- TaCp(NH)(CO)2 adsorbed on N-terminated ε-TaN(10-11): rev-vdW-DF2 (remark: some starts fell apart, so it may be short-lived) d_min(Ta–N), adsorbate Ta to surface N 2.19 angstrom, shortest bond from adsorbate Ta to surface Ta 2.91 angstrom, d_min(C–Ta), adsorbate C to surface Ta 2.21 angstrom, d_min(O–Ta), adsorbate O to surface Ta 2.03 angstrom, d_min(N–Ta), adsorbate N to surface Ta 2.13 angstrom, longest tantalum-carbon bond length in the adsorbate 2.41 angstrom